Computed values

- NiY2La [P4/mmm]: r²SCAN La 5d partial density of states at the Fermi level per eV per La atom 1.64, La 4f partial density of states at the Fermi level per eV per La atom 0.17, Y 4d partial density of states at the Fermi level per eV per Y atom 0.81, Ni 3d partial density of states at the Fermi level per eV per Ni atom 0.49
- BiBr2Cl [C2/m]: HSE computed Eg (direct) 3.71 eV, computed SOC-corrected band gap 2.68 eV, computed minimum vertical band gap in the presence of SOC 2.77 eV
- Pu2LaRb3O9 [P3m1]: r²SCAN DOS effective mass md* of the conduction band 22 m0, effective density of states for electrons at T = 300 K 2.5e+21 cm^-3, energy separation to the next conduction band of the same spin 0.00 eV, energy separation to the opposite-spin conduction band minimum 0.02 eV, mh 18 m0, mh* (DOS) 11 m0
- PbMgAcI [R-3m]: HSE computed Eg (direct) 1.31 eV, computed SOC-corrected band gap 0.61 eV, computed minimum vertical band gap in the presence of SOC 1.19 eV
- SrLiBr3 [C2/c]: r2SCAN+rVV10 ΔE_hull 47 meV/atom, E_coh 3.71 eV/atom, mass per unit volume 3.71 g/cm^3
- AlIn2SbSe6 [C2/c]: r2SCAN with spin–orbit coupling spin splitting ΔEVB 0.00 meV, valence-band spin-splitting constant 0.00 eV Å, magnitude of the conduction-band spin splitting 0.00 meV, spin-splitting coefficient αCB 0.00 eV Å
- silver pyrosilicate (Ag6Si2O7) [P2/c]: r²SCAN number of 4d electrons per silver atom in filled states 9.8, normalized first moment of the occupied Ag 4d projected density of states about the VBM -2.53 eV, number of 3p electrons per silicon atom in filled states 0.9, normalized first moment of the occupied Si 3p projected density of states about the VBM -5.27 eV, number of 2p electrons per oxygen atom in filled states 5.1, normalized first moment of the occupied O 2p projected density of states about the VBM -3.82 eV
- PdScGe [P-62m]: r²SCAN ωp 3.71 eV, root-mean-square Fermi velocity 3.84 ×10⁵ m/s, λ × ρ0 14.8 ×10⁻¹⁶ Ω m², min. plasma freq. 3.09 eV, maximum plasma energy ħω_p 4.72 eV, product of resistivity and electron mean free path along the most favourable axis 10.4 ×10⁻¹⁶ Ω m²
- NpCrCaO6 [C2/c]: HSE computed energy band gap 2.36 eV
- V2PuTlO8 [C2/m]: r2SCAN+U number of 6s electrons per thallium atom in filled states 1.9, normalized first moment of the occupied Tl 6s projected density of states about the VBM -1.97 eV, number of 6p electrons per thallium atom in filled states 0.4, normalized first moment of the occupied Tl 6p projected density of states about the VBM -2.58 eV, number of 6d electrons per plutonium atom in filled states 1.5, normalized first moment of the occupied Pu 6d projected density of states about the VBM -3.43 eV
- Yb3P2S8 [P-3m1]: r2SCAN+rVV10 free-carrier plasma energy without interband screening 0.71 eV, minimum unscreened ħω_p over polarizations 0.65 eV, lowest plasmon excitation energy 17.49 eV, solar absorptance at zero transmittance 84 %, daylight transmittance of a 10 nm film 82 %, hyperbolic bandwidth 0.00 eV
- In3AsSe3 [Cm]: r2SCAN+rVV10 modulus of rigidity (G) 16.9 GPa, E 43.3 GPa, transverse contraction ratio 0.28, mass per unit volume 5.33 g/cm^3, hydrostatic bulk modulus 32.8 GPa, universal elastic anisotropy index 1.3
- AlPtPd [Pnma]: r²SCAN ωp 4.79 eV, root-mean-square Fermi velocity 6.23 ×10⁵ m/s, λ × ρ0 14.5 ×10⁻¹⁶ Ω m², min. plasma freq. 3.44 eV, maximum plasma energy ħω_p 5.89 eV, product of resistivity and electron mean free path along the most favourable axis 11.1 ×10⁻¹⁶ Ω m²
- ordered GaSb0.75As0.25 [P-43m]: GW (G0W0@HSE06) computed Eg (direct) 0.85 eV, QP weight at the VBM 0.78, Z_CBM 0.79 [experiment: GaSb0.75As0.25 (alloy, F-43m): band gap = 0.68 eV (polycrystal, 300 K, optical)]
- ordered CuGa1.5Al0.5 [P-4m2]: r²SCAN reflectance at 450 nm 71 %, reflectance at 550 nm 62 %, reflectance at 633 nm 47 %, reflectance at 650 nm 50 %
- Pt2Si3 [Pnma]: r²SCAN nearest-neighbour spacing d(Si–Si) 2.37 Å, Pt–Si nearest-neighbor distance 2.40 Å
- CaTlTeBr [R3m]: r2SCAN+rVV10 ΔEf -1.44 eV/atom
- BeKCl3 [C2/m]: HSE computed energy band gap 7.24 eV
- MgPt2Zn2 [P4/mbm]: r²SCAN Pt 5d partial density of states at the Fermi level per eV per Pt atom 0.13, Zn 3d partial density of states at the Fermi level per eV per Zn atom 0.007
- GaAu6Si [P-1]: r²SCAN imaginary part of the interband dielectric function at 3 eV 6.9, imaginary part of the interband dielectric function at 5 eV 5.6
- WVTi [P4/nmm]: r²SCAN Ti 3d partial density of states at the Fermi level per eV per Ti atom 0.97, V 3d partial density of states at the Fermi level per eV per V atom 1.22, W 5d partial density of states at the Fermi level per eV per W atom 0.70
- AuNiHf [I4mm]: r²SCAN Hf–Ni nearest-neighbor distance 2.70 Å, Hf–Au nearest-neighbor distance 2.75 Å
- Al2GaAgLa [Imm2]: r²SCAN La 5d partial density of states at the Fermi level per eV per La atom 0.51, La 4f partial density of states at the Fermi level per eV per La atom 0.057, Ag 4d partial density of states at the Fermi level per eV per Ag atom 0.048, Ga 4s partial density of states at the Fermi level per eV per Ga atom 0.013, Ga 4p partial density of states at the Fermi level per eV per Ga atom 0.20, Al 3p partial density of states at the Fermi level per eV per Al atom 0.19
- VMg2Ac3O9 [P-3m1]: r²SCAN me* 2.40 m0
- PtNi2Zr [Cmcm]: r²SCAN incompressibility 204 GPa
- cubic Laves phase Pt2Ce: r²SCAN density of states at the Fermi level 0.45 per eV per atom
- TmScO2Te [P21/m]: HSE (remark: 4f levels left out) computed Eg (direct) 2.98 eV, computed SOC-corrected band gap 2.01 eV, computed minimum vertical band gap in the presence of SOC 2.88 eV
- LaOsGeSi [P21/m]: r²SCAN density of states at the Fermi level 0.37 per eV per atom
- PaIBr [C2/m]: r2SCAN+rVV10 absolute local spin moment on Pa including SOC 0.96 μ_B
- WTl6O12 [R-3]: r²SCAN number of 6s electrons per thallium atom in filled states 0.8, normalized first moment of the occupied Tl 6s projected density of states about the VBM -5.11 eV, number of 6p electrons per thallium atom in filled states 0.7, normalized first moment of the occupied Tl 6p projected density of states about the VBM -2.86 eV, number of 5d electrons per tungsten atom in filled states 3.0, normalized first moment of the occupied W 5d projected density of states about the VBM -3.84 eV
- PtIr3Mg2Si4 [P-4m2]: r²SCAN L* 79, a* value 2, CIELAB b* -3, C*ab 3
- ZnSb2Te [R3m]: r2SCAN+rVV10 K/μ 1.84, P-wave velocity VP 3.22 km/s, transverse elastic wave velocity vt 1.81 km/s, average elastic wave velocity vm 2.02 km/s, Debye temperature 191 K, minimal lattice thermal conductivity (k_min) 0.39 W/m·K